First-principles data

Within r2SCAN+rVV10, a full inhibitor layer of 3-hexyne (bound by hexyne → C6H9* + ½ H2) on clean (111) facet of Cu (inhibitor coverage 2.7 nm⁻² (molecules), 1.48 nm² cell) is found to have a mean C-Cu bond length to the surface of 2.12 angstrom, a mean Bader (QTAIM) charge of a molecule's largest adsorbed fragment of -0.64 e and a dipole moment change per cell with respect to the uninhibited surface (positive end outward = positive) of 1.43 e Å.